Simulation summary

The reaction HCOOH → CHO2* + H* (by C-H scission) on bare Mo(110) (1.12 nm² cell) was studied in r2SCAN+rVV10, where its q_Bader of the reacting C atom at the transition state equals 0.89 e and its q_Bader of the reacting H atom at the transition state equals -0.13 e.
polar orthorhombic (Pca21) ZrO2 with La on 6.25% of the cation sites and compensating vacancies on 1.56% of the O sites, with the dopants filling adjacent cation planes in turn, normal to the polar phase's b axis (stress-free, Zr30La2O63 cell, lowest unconstrained path found for polarization reversal in 32 formula units) was studied in HSE06 on r2SCAN+rVV10 geometries, where its calculated bandgap energy (at the transition state) equals 5.24 eV.
Within RPBE on r2SCAN geometries, the recoil ejection of F from the surface of Si(100)-(2×1), with one H on each dimer atom, then modified (H replaced by F: 3.4 per nm²) (kick along the outward normal to the F atom, which has 1 F-Si bond to the surface and is outermost, 1.18 nm² cell at 0 K) (remark: the same calculation in r2SCAN missed its lab check on differences between elements' cohesive energies) is found to have a vertical dissociation energy for removing a neutral fluorine atom at fixed geometry of 5.58 eV.
The F_O defect in monoclinic HfO2 (charge 0, spin 1/2, on the O site with 3 Hf at a mean 2.08 Å, about C1 symmetry, nucleus: Hf with 6 O at 2.07 to 2.27 Å and 1 F at 2.21 Å, with the most spin) was studied in HSE06 (remark: hardly checked against measurements for such a metal; the orbital term is left out, and may be large; the isotropic part lacks core polarization), where its smallest-magnitude principal value of the ¹⁷⁷Hf hyperfine tensor equals 2.21 MHz, its principal component of A(¹⁷⁷Hf) with the second-largest magnitude equals -15.8 MHz and its largest-magnitude principal value of the ¹⁷⁷Hf hyperfine tensor equals -23.4 MHz.
CHNHC adsorbed on the Ni(111) surface was studied in rev-vdW-DF2, where its net adsorbate charge (Bader partitioning of the electron density) equals -0.58 e, its Δφ on adsorption at 0.85 nm² per adsorbate equals -0.87 eV and its maximum harmonic vibrational wavenumber of the adsorbate equals 3329 cm⁻¹.
The reaction OH* + AcOH → OAc* + H2O (AcOH = acetic acid) on non-crystalline TiO2 with 4.1 surface OH groups per square nanometer (1.46 nm² slab cell, gas phase at 10 Pa) was studied in transition-state theory on r2SCAN+rVV10 (remark: not checked against measurements; one patch of a glass that a learned potential made), where its E_a,des of the gaseous product at 250 °C (Arrhenius) equals 0.44 eV, its log₁₀ of the Arrhenius prefactor for desorption of the gaseous reaction product, in s⁻¹, at 250 °C equals 16.7 and its 250 °C desorption rate constant of the gaseous product, as log10(k/s⁻¹) equals 12.4.
Within BEEF-vdW on rescaled rev-vdW-DF2 geometries, atomic nitrogen incorporated interstitially just below the (111)-oriented Cu surface (N in its lowest-energy position at depths up to 2.15 Å, 2.0 atoms nm⁻²) (remark: the same calculation in rev-vdW-DF2 missed its lab check on pure metals) is found to have an E_abs = E(host + N) − E(host) − [E(NH3, gas) − 3/2 E(H2, gas)] of 2.70 eV and a relative energy vs. surface N of 0.31 eV.
Within r²SCAN, an O atom (neighbours Ga at 1.81 Å (which has 4 O), Ga at 1.86 Å (5 O), Ga at 2.29 Å (4 O); 2.44 Å from the defect) at interstitial H (charge -1; as H on metal; nearest metals Zn at 1.7 Å, Ga at 1.7 Å, Zn at 3.1 Å, Ga at 3.2 Å and Zn at 3.2 Å) in amorphous gallium-zinc oxide (5:1 Ga:Zn) (remark: such values missed their lab check; a learned potential made the glass; usually not the lowest form at this charge; includes a lasting rearrangement of the glass) is found to have an oxygen-17 quadrupolar coupling C_Q of 5.20 MHz and a η (EFG) of 0.75.
Within transition-state theory on r2SCAN+rVV10, the reaction Cl* + H* → HCl(g) (recombinative desorption) at two neighbouring top atoms (C-Cl and C-H) on otherwise H-covered 4H-SiC(000-1) (lateral cell area of 0.98 nm²) (remark: this method missed its lab check on barriers; its electronic state is in doubt; the products lie above the transition state; the saddle may be that of another motion) is found to have a common logarithm of the reaction rate constant over the barrier (s⁻¹) at T = 1100 °C of 3.8, a common logarithm of the reaction rate constant over the barrier (s⁻¹) at T = 1350 °C of 5.7 and a common logarithm of the reaction rate constant over the barrier (s⁻¹) at T = 1600 °C of 7.1.
An O atom (bonded to 1 In, 1 Ga and 1 Zn; 3.07 Å from the defect) at an O vacancy holding one H (charge -1; as H on metal; the missing O was bonded to 2 In and 2 Zn; nearest metals In at 1.5 Å, In at 2.1 Å, Zn at 2.5 Å, Zn at 2.6 Å and Ga at 3.9 Å) in InGaZnO4 (amorphous, low density, 5.24 g/cm³) was studied in HSE06 on r2SCAN geometries (remark: such values missed their lab check; a learned potential made the glass; metals trap two of the electrons, and in HSE06 such forms are almost never as stable as charge +1), where its oxygen-17 quadrupolar coupling C_Q equals 5.55 MHz.
The recoil ejection of Si from the surface of bare α-quartz SiO2(0001), closed by siloxane bridges (one trajectory with 26.31 eV imparted along the outward normal to Si lying 0.63 Å below the uppermost atom and held to the surface by 4 Si-O bonds, 1.44 nm² surface cell at 0 K) was studied in r2SCAN molecular dynamics, where its restoring force on Si at 4.09 fs equals 7.17 eV/Å, its restoring force on Si at 8.5 fs equals 2.77 eV/Å, its restoring force on Si at 12.36 fs equals 7.53 eV/Å, its restoring force on Si at 17.46 fs equals 6.78 eV/Å, its restoring force on Si at 23.36 fs equals 7.16 eV/Å and its restoring force on Si at 29.18 fs equals 6.42 eV/Å.
A Cl atom (in a molecule with no bond to the surface; bonded to 2 F) of intact adsorbed ClF3 on Ru(0001), with a quarter layer of O in hcp hollows (2×2) (coverage 0.99 per nm²) was studied in r2SCAN on r2SCAN+rVV10 geometries (remark: partly dissociated, with a bond stretched by over 18%; at best metastable, as a reacted form is lower), where its atoms-in-molecules (AIM) charge on Cl in the ground state equals 1.12 e.
Within PBE0-D3(BJ)//ωB97X-D3(BJ), the gas-phase dissociation BCl(NMe2)2 → BCl(NMe2) + NMe2 (remark: not checked against measurements) is found to have a bond dissociation energy at 0 K of 4.56 eV.
Within ωB97X-D3(BJ), the gas-phase protolysis InCp + HCOOH → In(HCOO) + CpH is found to have a ΔS_rxn at 298 K and 1 bar of 13.3 J/(mol K) and a zero-point energy correction to the reaction enthalpy of -3.1 kJ mol⁻¹.
H_i in a-In-Ga-Zn-O (In:Ga:Zn = 2:1:1) (171-atom supercell, sample 4, E_F at the CBM, referenced to ½H2) was studied in DD-PBE0 (remark: a learned potential made the glass; not checked against measurements), where its lowest defect formation energy over all sites, charge state +1 equals -0.83 eV and its formation energy at the most stable site in charge state -1 (hydride only at charge -1) equals 0.25 eV.
Within r2SCAN+rVV10//rev-vdW-DF2, the Si-terminated C49-TiSi2(021) slab (cell edges a < c < b) with adsorbed TiBr (remark: the same calculation in rev-vdW-DF2 missed its lab check) is found to have a formation energy referenced to solid Ti and gas-phase HBr and H2 of -2.92 eV.
Within rev-vdW-DF2, HiPr-amd adsorbed on Al/Ni-terminated NiAl(110) (HiPr-amd: N,N'-diisopropylacetamidine) (remark: this method missed its lab check on binding energies) is found to have a harmonic Gibbs free energy of adsorption at 10 Pa and 200 °C of 0.08 eV, a harmonic Gibbs free energy of adsorption at 10 Pa and 300 °C of 0.37 eV and a harmonic Gibbs free energy of adsorption at 10 Pa and 400 °C of 0.67 eV.
an isolated pair of neutral Rb and Te atoms (lowest electronic state found, classical scattering by the repulsive part of the potential, Rb striking Te at rest, by laboratory energy) was studied in scalar-relativistic r2SCAN (remark: not checked against measurements), where its nuclear stopping cross-section ε_n at an incident energy of 167 eV equals 452 eV Å², its nuclear stopping cross-section ε_n at an incident energy of 501 eV equals 823 eV Å², its nuclear stopping cross-section ε_n at an incident energy of 1670 eV equals 1490 eV Å² and its nuclear stopping cross-section ε_n at an incident energy of 5009 eV equals 2340 eV Å².
Rh_Hf in a-Hf41Si11N48 (mean value over the sites sampled) was studied in RPBE on r2SCAN geometries (remark: not checked against measurements; a learned potential made the glass; some hops differ from the host atom's; some hops don't start from their lowest state; sites were chosen for an easy hop of the host's atom), where its impurity–vacancy binding energy with a neighboring V_Hf (positive values mean attraction) equals -0.90 eV and its activation energy of the vacancy hop relative to that of Hf itself (difference in barriers minus vacancy binding) equals 0.04 eV.
tetragonal WSi2 (space group I4/mmm, #139) (C11b structure, uniaxial [100] tension superimposed on a constant hydrostatic tensile stress of 2 GPa, other stress components relaxed, stress and strain relative to the hydrostatic state) was studied in RPBE (remark: past the first instability in r2SCAN), where its true stress in tension at 13.8% strain equals 32.5 GPa, its true stress in tension at 15% strain equals 32.5 GPa, its true stress in tension at 16.2% strain equals 31.8 GPa and its true stress in tension at 17.5% strain equals 29.4 GPa.
A Zn atom (bonded to 4 O; 3.81 Å from the defect) at an O vacancy (charge 0; the missing O was bonded to 1 In, 2 Ga and 1 Zn; nearest metals In at 1.7 Å, Ga at 2.0 Å, Zn at 2.1 Å, Ga at 2.2 Å and In at 3.7 Å) in a-In–Ga–Zn–O with cation ratio In:Ga:Zn = 3:1:2 was studied in r²SCAN (remark: not checked against measurements; a learned potential made the glass; it may ionize in a larger cell; with the core hole its sign may differ), where its initial-state Zn 1s core-level shift (CLS) from the mean Zn binding energy in the defect-free film equals -0.31 eV and its initial-state Zn 1s core-level binding energy shift relative to the same atom in the defect-free structure equals -0.05 eV.
Within binary-encounter-Bethe (BEB) theory on Hartree-Fock orbitals with an ωB97M-V threshold, gaseous CF2I2 (name: difluorodiiodomethane) (remark: not checked against measurements) is found to have a k_iz (Maxwellian, T_e = 2 eV) of 4.7e-16 m³/s, a k_iz (Maxwellian, T_e = 3 eV) of 3.6e-15 m³/s, a k_iz (Maxwellian, T_e = 5 eV) of 2.1e-14 m³/s and a k_iz (Maxwellian, T_e = 10 eV) of 9.9e-14 m³/s.
A gain peak (mostly the antisymmetric C-H stretch of CH3 bonded to Si; the lower in wavenumber of 2 such) in the infrared difference spectrum (after less before, reacting groups only, field normal to the surface, 20 cm-1 line width) of the step O-H* + SiMe2(NMe2)2 → O-SiMe2(NMe2)* + HNMe2 on hydroxylated α-Al2O3(0001), with 15.3 bridging OH per nm² (1.4 nm² cell) was studied in r2SCAN+rVV10 (remark: such values missed their lab check in r2SCAN+rVV10; the product may have lower forms), where its harmonic frequency equals 3081 cm⁻¹.
gaseous Co(iPr-amd)3 (iPr-amd: N,N'-diisopropylacetamidinato) was studied in PBE0-D3(BJ), where its electric dipole moment equals 0.39 D, its energy of the highest-lying occupied molecular orbital equals -5.16 eV, its calculated H-L gap equals 4.81 eV, its zero-point vibrational energy (ZPVE) equals 1936.5 kJ mol⁻¹, its absolute entropy at 298 K (standard state) equals 936 J/(mol K) and its harmonic wavenumber of the strongest infrared band equals 1621 cm⁻¹.